DFT results

We ran r²SCAN+rVV10 on In-substituted Ga<sub>0.75</sub>Sc<sub>0.25</sub>N in the layered hexagonal phase, kept flat, with In at 2.08% cation-site occupancy (zero external stress, random alloy modelled by one Ga<sub>35</sub>Sc<sub>12</sub>InN<sub>48</sub> SQS) (remark: not checked against measurements) and found that its relative energy with respect to the wurtzite phase is 267.9 meV per formula unit.

When sphalerite-type Al<sub>0.75</sub>Sc<sub>0.25</sub>N with Y occupying 4.17% of the cation sublattice (zero external stress, random alloy modelled by one Al<sub>34</sub>Sc<sub>12</sub>Y<sub>2</sub>N<sub>48</sub> SQS) is calculated with DFT-r2SCAN (remark: not checked against measurements), the relative energy with respect to the wurtzite phase is 113.7 meV per formula unit.

We ran HSE06 on r²SCAN+rVV10 geometries on zincblende GaN with 18.8% Ti and 6.25% charge-compensating vacancies on the cation sublattice (zero external stress, random alloy modelled by one Ga<sub>36</sub>Ti<sub>9</sub>N<sub>48</sub> SQS) (remark: not checked against measurements) and found that its relative energy with respect to the wurtzite phase is 38.6 meV per formula unit.

We ran DFT-PBEsol on Gd-substituted Ga<sub>0.75</sub>Sc<sub>0.25</sub>N in the layered hexagonal phase, kept flat, with Gd at 8.33% cation-site occupancy (zero external stress, random alloy modelled by one Ga<sub>32</sub>Sc<sub>12</sub>Gd<sub>4</sub>N<sub>48</sub> SQS) (remark: not checked against measurements) and found that its relative energy with respect to the wurtzite phase is 207.4 meV per formula unit.

When La-doped rocksalt Al<sub>0.83</sub>Sc<sub>0.17</sub>N with 8.33% of the cation sites substituted (zero external stress, random alloy modelled by one Al<sub>36</sub>Sc<sub>8</sub>La<sub>4</sub>N<sub>48</sub> SQS) is calculated with DFT (LDA) (remark: the same calculation in r2SCAN+rVV10 missed its lab check), the relative energy with respect to the wurtzite phase is 228.1 meV per formula unit.

We ran DFT-r2SCAN on Mg-doped rocksalt ZnO with 25% of the cation sites substituted (zero external stress, random alloy modelled by one Zn<sub>36</sub>Mg<sub>12</sub>O<sub>48</sub> SQS) (remark: the same calculation in r2SCAN+rVV10 missed its lab check) and found that its relative energy with respect to the wurtzite phase is 100.0 meV per formula unit.

When rock salt AlN with La on 8.33% of the cation sites (stress-free, one quasi-random Al44La4N48 cell) is calculated with r²SCAN+rVV10 (remark: this method missed its lab check), the relative energy with respect to the wurtzite phase is 487.9 meV per formula unit.

When rs-Zn<sub>0.67</sub>Mg<sub>0.33</sub>O with 8.33% Y and 4.17% charge-compensating vacancies on the cation sites (zero external stress, random alloy modelled by one Zn<sub>26</sub>Mg<sub>16</sub>Y<sub>4</sub>O<sub>48</sub> SQS) is calculated with DFT (LDA) (remark: the same calculation in r2SCAN+rVV10 missed its lab check), the relative energy with respect to the wurtzite phase is -19.6 meV per formula unit.

When rock salt Zn0.67Mg0.33O with uncompensated vacancies on 6.25% of the O sites (zero external stress, random alloy modelled by one Zn<sub>32</sub>Mg<sub>16</sub>O<sub>45</sub> SQS) is calculated with HSE06 on r²SCAN+rVV10 geometries (remark: the same calculation in r2SCAN+rVV10 missed its lab check), the relative energy with respect to the wurtzite phase is 134.5 meV per formula unit.

We ran DFT-PBEsol on (Mg, Ta) co-doped layered hexagonal GaN with 25% Mg and 12.5% Ta on the cation sites, layers held flat (zero external stress, random alloy modelled by one Ga<sub>30</sub>Mg<sub>12</sub>Ta<sub>6</sub>N<sub>48</sub> SQS) (remark: not checked against measurements) and found that its relative energy with respect to the wurtzite phase is 195.4 meV per formula unit.

When sphalerite-type Al<sub>0.83</sub>Sc<sub>0.17</sub>N with La occupying 4.17% of the cation sublattice (zero external stress, random alloy modelled by one Al<sub>38</sub>Sc<sub>8</sub>La<sub>2</sub>N<sub>48</sub> SQS) is calculated with HSE06 on r²SCAN+rVV10 geometries (remark: not checked against measurements), the relative energy with respect to the wurtzite phase is 81.6 meV per formula unit.

When GaN:Mg (rock salt, 12.5 cation% Mg, 4.17% of N sites vacant for charge compensation) (zero external stress, random alloy modelled by one Ga<sub>42</sub>Mg<sub>6</sub>N<sub>46</sub> SQS) is calculated with DFT-r2SCAN (remark: the same calculation in r2SCAN+rVV10 missed its lab check), the relative energy with respect to the wurtzite phase is 649.4 meV per formula unit.